Task: estimate the ωB97M-V//r²SCAN+rVV10 result for the reaction O-H* + O-Mn(iPr-amd)* → (O)2Mn* + HiPr-amd (later ligand exchange; following O-H* + Mn(iPr-amd)2 → O-Mn(iPr-amd)* + HiPr-amd; the grafted Mn is bonded to one O and one OH of the surface; iPr-amd = N,N'-diisopropylacetamidinato) on amorphous SiO2 with 4.1 OH per nm² (1.45 nm² cell) (remark: not checked against measurements; a second program differs on some of this step's energies; one patch of a glass that a learned potential made).
Answer: reaction energy to the separated products 1.61 eV, reaction energy to the adsorbed products, before desorption -0.39 eV and desorption energy E_des (gaseous product) 2.00 eV

Task: estimate the r²SCAN+rVV10//rev-vdW-DF2 result for the reaction Al(N(CH3)2)* + H* → Al* + HN(CH3)2* on Al/Cu-terminated η2-CuAl(001) (axes b < c < a) (remark: this method puts whole depositions too far uphill).
Answer: ΔE of reaction with adsorbates at infinite separation 0.29 eV